Simulation summary

Ni2HTeO6 (space group No. 1) by r2SCAN+U → AFM–PM transition temperature TN 90 K, T_MFA 141 K, Curie–Weiss θ 27 K, magnon bandwidth W 92 meV, speed of the fastest magnons 11 km s⁻¹, min. magnon speed 5.9 km s⁻¹
La3NiGe2 (space group No. 62) by r2SCAN → volume per atom 26 Å³ per atom
Cs6AlAs3 (space group No. 11) by r2SCAN+rVV10 → electron effective mass mn* (density of states) 0.35 m_e, effective DOS Nc (T = 300 K) 5.2e+18 cm^-3, energy offset of the second conduction band from the first 0.44 eV, hole effective mass mp* 1.8 m_e, density-of-states mass md* for holes 1.9 m_e, effective density of states at the valence band edge at 300 K 6.7e+19 cm^-3
Cs2AgGdBr6 (space group No. 225) by r2SCAN+rVV10 shifted to the HSE06 gap → threshold energy for direct absorption of 10 per micrometer 5.79 eV, linear absorption coefficient (direct transitions, 589 nm) 0.00 per μm, maximum theoretical PV efficiency for a 0.5-micrometer-thick absorber (direct absorption only) 0.0 %
CaRhGe3 (space group I4mm) by r2SCAN → ħω_p (intraband, unscreened) 4.37 eV, smallest principal Drude plasma energy ħω_p 4.08 eV, lowest plasmon excitation energy 15.90 eV, plasmonic quality factor −ε1/ε2 at 633 nm 0.70, total solar absorptance of an opaque surface 38 %, T_vis of a 10 nm film 36 %
Bi6ZnO8(SO4)2 (space group No. 5) by r2SCAN → electron band mass 0.66 m_e
YPd6Ga4 (space group No. 187) by r2SCAN → ħω_p (intraband, unscreened) 4.09 eV, smallest principal Drude plasma energy ħω_p 3.92 eV, lowest plasmon excitation energy 13.20 eV, plasmonic quality factor −ε1/ε2 at 633 nm 0.26, total solar absorptance of an opaque surface 40 %, T_vis of a 10 nm film 30 %
DyZn3P3 (space group No. 194) by r2SCAN → electron effective mass mn* (density of states) 1.8 m_e, effective DOS Nc (T = 300 K) 6.1e+19 cm^-3, energy offset of the second conduction band from the first 0.00 eV, hole effective mass mp* 0.43 m_e, density-of-states mass md* for holes 0.72 m_e, effective density of states at the valence band edge at 300 K 1.5e+19 cm^-3
KCrUO6(NO3) (space group P21/c) by r2SCAN → electron effective mass along [001] 7.7 m_e, electron effective mass along [010] 8.3 m_e
YMg11Au (space group C2/m) by r2SCAN → elastic stiffness constant C46 -0.5 GPa
DyTl (space group No. 221) by r2SCAN → imaginary dielectric function ε2 (interband only) at 3 eV 10, imaginary dielectric function ε2 (interband only) at 5 eV 8.0
La2CuSi3 (space group No. 44) by r2SCAN → 5d-projected local density of states at the Fermi level per eV per lanthanum atom 0.76, 4f-projected local density of states at the Fermi level per eV per lanthanum atom 0.069, 3d-projected local density of states at the Fermi level per eV per copper atom 0.082, 3p-projected local density of states at the Fermi level per eV per silicon atom 0.20
NaBeBO3 (space group No. 2) by HSE06 → computed band gap Eg 6.7 eV
Y5Pd2Sb (space group No. 140) by r2SCAN → shortest Y–Pd bond length 2.99 Å, shortest Y–Sb bond length 3.28 Å
CoRu3As8 (space group P2/m) by r2SCAN → volume-normalized absorption cross section of a small nanosphere in water (400–700 nm) 4.5 μm²/μm³, volume-normalized absorption cross section of a small nanosphere in water (700–1350 nm) 1.4 μm²/μm³
V2CrPtN (space group P4/mmm) by r2SCAN → ħω_p (intraband, unscreened) 4.08 eV, smallest principal Drude plasma energy ħω_p 3.98 eV, lowest plasmon excitation energy 11.87 eV, total solar absorptance of an opaque surface 42 %, T_vis of a 10 nm film 20 %, width of the hyperbolic frequency range 0.00 eV